We ran r2SCAN on potassium sodium copper selenide (KNaCu2Se2) in P-3m1 (-3% biaxial (0001) strain at constant perpendicular cell length) and found that its lowest ω_opt(Γ) (< 0 if imaginary) is 55.21 cm-1.

When Cu2ScGaS4 in I-4 is calculated with r2SCAN (remark: without LO-TO splitting), the top zone-centre optical mode is 373 cm-1.

When anti-CdI2-type tantalum hemicarbide ((11-20) biaxial strain, ε = +1.6%) is calculated with MACE-MPA-0 (machine-learned potential), the E_strained − E_unstrained is 11.87 meV atom⁻¹ and the average of the two in-plane principal stresses (tension taken as positive) is 8.326 GPa.

We ran HISS on SrLi2Al3 in P6/mmm and found that its lowest ω_opt(Γ) (< 0 if imaginary) is 113.4 cm-1.

When In2Ga2N3As in Pmm2 is calculated with PBEsol, the cell volume per atom is 15.8 Å3/atom.

We ran r2SCAN on Cu7Ag intermetallic in Fm-3m and found that its density of states N(E) averaged over approximately E_F ± 0.2 eV is 0.300 states/eV per atom.

We ran SevenNet-0 (machine-learned potential) on Ti2MoRu in P4/mmm (remark: without LO-TO splitting) and found that its top zone-centre optical mode is 267 cm-1.

When MoGeO2 in R-3m (uniaxially strained by -1% along [11-20]) is calculated with PBEsol+DMFT, the highest long-lived on-site d-electron moment in the paramagnetic (PM) phase is 0.112 Bohr magnetons, the largest instantaneous d-electron local moment is 1.632 Bohr magnetons and the quasi-particle mass in units of the bare band mass is 1.124.

We ran PBEsol on Sc2AgGa3 in Pmm2 and found that its density of states N(E) averaged over approximately E_F ± 0.2 eV is 0.566 states/eV per atom, its modulus of rigidity (Hill average) is 57.44 GPa, its E_Hill is 143.1 GPa, its Poisson's ratio from the Hill-averaged bulk and shear moduli is 0.246, its longitudinal sound velocity v_l (polycrystalline) is 5.153 km/s and its shear sound speed (polycrystalline) is 2.991 km/s.

We ran PET-OMAD-S (machine-learned potential) on Ni3PdSi8 in Pm-3m and found that its cell volume per atom is 13.8 Å3/atom.

We ran WC on CuPtAl2 intermetallic in Cmmm and found that its theoretical band gap E_g is 0.00 eV.

We ran r2SCAN+D3(BJ) on LiLa2AuO2Te2 in P-4m2 and found that its cell volume per atom is 21.3 Å3/atom.

We ran PBEsol on Mo2Al3 intermetallic in Fdd2 and found that its density of states N(E) averaged over approximately E_F ± 0.2 eV is 0.696 states/eV per atom, its modulus of rigidity (Hill average) is 76.45 GPa, its E_Hill is 198.9 GPa, its Poisson's ratio from the Hill-averaged bulk and shear moduli is 0.301, its longitudinal sound velocity v_l (polycrystalline) is 6.632 km/s and its shear sound speed (polycrystalline) is 3.537 km/s.

When Au2AgCuIn2 intermetallic in C2 is calculated with PBEsol, the bulk modulus K is 108 GPa.

When fluorite-type strontium fluoride (strained +1.5% in shear between [001] and [110]) is calculated with TPSS, the theoretical band gap E_g is 7.55 eV.

We ran HSE12 on ScPtAgIn intermetallic in F-43m and found that its density of states N(E) averaged over approximately E_F ± 0.2 eV is 0.365 states/eV per atom and its average Fermi velocity is 7.658 10⁵ m/s.